[vdW-DF-cx] beta-Ag2Te in P21/c, (010) surface, 6.8 Å film (remark: doubtful: it includes the strain energy of another functional's geometry): γ_surf = 0.48 J/m^2
[LDA] Cd₂PbHg₃S₃Se₃ in P31m, trigonal: CBM effective mass = 0.06 mₑ